DFT results

According to r2SCAN with semicore states, the 24 Ga atoms in amorphous InGaZnO4 (cooled at 3 K/ps) (defect-free, quenched sample 4) (remark: such values missed their lab check; a learned potential made the glass) has a mean size of the quadrupole coupling C_Q of ⁷¹Ga (over all) of 17.7 MHz, a mean size of the quadrupole coupling C_Q of ⁷¹Ga (over the 17 bonded to 4 O) of 18.5 MHz and a mean size of the quadrupole coupling C_Q of ⁷¹Ga (over the 7 bonded to 5 O) of 15.7 MHz.
According to RPBE, the O atom at the Mo/Ta coincidence interface with Mo(110) ∥ bcc Ta(110) (one solute atom per 0.63 nm², matched at 9:8 surface cells, rotated by 19.5°, Ta strained by 1.1% and 1.1%) (remark: the same calculation in r2SCAN missed its lab check; an idealized interface, with no sites tried inside the Ta; an atom of the conductor has entered the other material) has a Rice-Wang change in the work of separation per solute atom (negative if embrittling) (solute on the Ta fracture surface) of -2.69 eV.
At the PBEsol on r2SCAN+rVV10 geometries level, the 6-cation-layer unsupported (101) slab of polar Pmn2_1 HfO<sub>2</sub> (indexed on a 3.4 × 5.1 × 3.8 Å cell, with 1 × (F⁻ added on the positive face and O replaced by F on the negative face) per 26 Å² cell) (remark: not checked against measurements; includes the effect of the field from its faces' net charge; it may have no barrier to the lower form; rough, as the bare film leaves this phase; only metastable) shows an energy change from the bare film (per pair of charges put on the faces, taking up HF and giving off H2O, negative if favorable) of -0.323 eV.
According to DD-RSH-CAM, Pb on Ga's site in CuAu-ordered GaAlAs2 in P-4m2 (an ordered alloy) (remark: this method missed its lab check) has a highest stable charge of 1 e and a lowest stable charge of -1 e.
At the HSE06-D3//r2SCAN+rVV10 level, the HfCl<sub>4</sub> adsorbate on a (111) diamond face whose top carbon atoms each carry one hydrogen atom (coverage 1.14 per nm², intact) (remark: not checked against measurements) shows an adsorption energy (negative if bound) of -0.51 eV.
According to r2SCAN+rVV10, Pb:HfO<sub>2</sub> in the antipolar Pbca phase, 6.25 cation% Pb, with compensating V_O on 3.12% of O sites (stress-free, one quasi-random Hf30Pb2O62 cell) has an effective coordination number of Pb of 5.5, a mean bond length of Pb of 2.423 Å, an effective coordination number of Hf of 6.7, a mean bond length of Hf of 2.128 Å, an effective coordination number of O of 3.3 and a mean bond length of O of 2.130 Å.
According to r2SCAN+rVV10//rev-vdW-DF2, the reaction cyclo[C(C(CH2)(CH3))CHCHC(CH3)CHCH]* + O* → cyclo[C(C(CH)(CH3))CHCHC(CH3)CHCH]* + OH* on Ru(0001) (remark: the same calculation in rev-vdW-DF2 missed its lab check) has an activation barrier from the separately adsorbed reactants of 1.74 eV.
At the DFT-HSE06 level, strontium digermanide in P-3m1 (r2SCAN structure) shows a product ρλ of resistivity and mean free path (constant mean free path, along a) of 89.6 ×10⁻¹⁶ Ω m², a product ρλ of resistivity and mean free path (constant mean free path, along c) of 235 ×10⁻¹⁶ Ω m² and a product ρλ of resistivity and mean free path (constant mean free path, from the conductivity's mean over directions) of 113 ×10⁻¹⁶ Ω m².
At the rev-vdW-DF2 level, a 2-atom Ir cluster on α-cristobalite SiO2(101) with 4.9 F per nm² (lowest form found, unreacted with the surface) (remark: the same calculation in r2SCAN+rVV10 missed its lab check; rests on an intact structure that is metastable against reacting with the surface) shows an energy per atom relative to the bulk metal of 5.00 eV and a binding energy per atom against free atoms (positive if bound) of 2.70 eV.
At the DFT-HSE06 level, PtHg<sub>4</sub> in Im-3m (r2SCAN structure) shows a ballistic conductance per area (across the (001) plane) of 0.200 ×10¹⁵ S/m², a ballistic conductance per area (across the (110) plane) of 0.202 ×10¹⁵ S/m² and a ballistic conductance per area (across the (111) plane) of 0.211 ×10¹⁵ S/m².
At the DFT (LDA) level, Ce-alloyed polar Pca2₁ HfO<sub>2</sub> with Ce on 6.25% of cation sites (stress-free, one quasi-random Hf30Ce2O64 cell, single domain, axis 1 the long one and 3 along the polarization as counted from fluorite) (remark: not checked against measurements) shows a piezoelectric constant e33 of -1.56 C/m², a piezoelectric constant e31 of -1.22 C/m², a piezoelectric constant e32 of -1.37 C/m², a piezoelectric constant e15 of -0.12 C/m² and a piezoelectric constant e24 of 0.72 C/m².
At the PBE0-D3(BJ) level, gaseous CH2CHOH shows a dipole moment of 0.95 D, a HOMO energy of -6.88 eV, a calculated HOMO-LUMO gap of 6.71 eV, a zero-point energy of 149.3 kJ/mol and a standard entropy at 298 K of 255 J/(mol K).
At the r2SCAN+rVV10 level, the reaction [C2H5O]* + Mo(NtBu)2(NMe2)2 → NMe2* + [C2H5O]Mo(NtBu)2(NMe2) (Mo(NtBu)2(NMe2)2 = bis(tert-butylimido)bis(dimethylamido)molybdenum) at a full inhibitor layer of ethanol (bound by EtOH + OH* → C2H5O* + H2O; 5.4 per nm²), less one molecule per cell, on amorphous Al<sub>2</sub>O<sub>3</sub> surface with an OH density of 7.2 nm⁻² (1.11 nm² cell) (remark: not checked against measurements; from a constrained structure, not a true saddle; one patch of a glass that a learned potential made; the constraint may raise the top; the slab has a lower form) shows a transition-state energy (relative to the separated reactants) of 0.79 eV.
At the ωB97X-D3(BJ) level, the homogeneous gas reaction in which SiH<sub>2</sub>I<sub>2</sub> and Al(CH<sub>3</sub>)<sub>3</sub> swap ligands to yield SiHI<sub>2</sub>CH<sub>3</sub> and AlH(CH<sub>3</sub>)<sub>2</sub> shows an activation entropy at 298 K and 1 bar (from separated reactants, singlet path) of -188.9 J/(mol K) and a zero-point contribution to the activation enthalpy (from separated reactants, singlet path) of 11.6 kJ/mol.
According to scalar-relativistic r2SCAN, an isolated pair of neutral Ga and Sr atoms (lowest electronic state found) has an energy of the next electron configuration found above the lowest (0.25 Å apart) of 0.71 eV, an energy of the next electron configuration found above the lowest (0.3 Å apart) of 0.45 eV, an energy of the next electron configuration found above the lowest (0.4 Å apart) of 0.20 eV, an energy of the next electron configuration found above the lowest (0.45 Å apart) of 0.74 eV, an energy of the next electron configuration found above the lowest (0.5 Å apart) of 0.06 eV and an energy of the next electron configuration found above the lowest (0.6 Å apart) of 0.02 eV.
At the r2SCAN+rVV10 level, a surface Rh atom (bonded to 9 Rh, and to N of the adsorbate; 0.1 Å above the adsorbate-free surface's top heavy atom; one of 3 alike) beside the adsorbed product of the step N2H4 → NHNH2* + H* (N2H4 dissociates at a bond to H) on pristine rhodium (111) substrate (coverage 1.01 per nm²) (remark: the product may have lower forms) shows a shortest bond length Rh-Rh of 2.64 Å, a longest bond length Rh-Rh of 2.74 Å and a bond length Rh-N (to the adsorbate) of 2.07 Å.